Simulation summary

* 1T-ZrS2 (space group P-3m1), on the r2SCAN+rVV10 structure: PBE0 theoretical minimum direct energy gap 3.07 eV